Calculated properties

| compound | system | functional | remark | ΔBE(In 3d) relative to the In mean in the defect-free film [eV] |
|---|---|---|---|---|
| am-InGaZnO₄ | In atom (neighbours O at 2.13, 2.13, 2.14 and 2.16 Å; H at 1.78 Å; nearest metal Zn at 2.99 Å; 1.78 Å from the defect) at an O vacancy holding two H (charge 0; as two H on metals; the missing O was bonded to 1 In, 1 Ga and 1 Zn; nearest metals Ga at 1.9 Å, Zn at 2.3 Å, In at 2.5 Å, Ga at 2.8 Å and Ga at 3.1 Å) | LAK ΔSCF on r²SCAN geometries | not checked against measurements; a learned potential made the glass; includes a lasting rearrangement of the glass | 0.24 |